DFT results

HSE06@PBE gives α-LiAlO2 (+2.4% (0001) biaxial strain, out-of-plane dimension fixed) a calculated band gap of 7.58 eV.
PBEsol gives V3GeN in Cmcm (at 2.5 GPa) a calculated band gap of 0.00 eV.